Computed values

Crystal	Case	Functional	Remark	Result
an O vacancy with added 2 H near the interface of HfO2/SiO2 on Si0.75Ge0.25(001) strained to Si	2.8 Å into the amorphous SiO2 from interface 1, the upper (001) face of Si0.75Ge0.25 against SiO2	DFT (r2SCAN)	one site in one model; this method missed its lab check	length of the Si-H bond, charge 0 1.465 angstrom; harmonic Si-H stretch frequency at charge 0 2313 cm-1; Si-H stretch wavenumber with anharmonic correction, charge 0 2248 cm-1; harmonic vibrational frequency of the Si-D stretch, charge 0 1664 cm-1; Si-D stretch frequency including anharmonicity, defect charge 0 1631 cm-1
oxygen vacancy with incorporated hydrogen near the interface between amorphous La2O3 and the amorphous SiO2 beneath it	6.0 Å deep in a-SiO2, measured from interface 1	DFT (r2SCAN)	one site in one model; this method missed its lab check	length of the Si-H bond, charge +1 1.463 angstrom; harmonic Si-H stretch frequency at charge +1 2324 cm-1; Si-H stretch wavenumber with anharmonic correction, charge +1 2260 cm-1; harmonic vibrational frequency of the Si-D stretch, charge +1 1672 cm-1; Si-D stretch frequency including anharmonicity, defect charge +1 1639 cm-1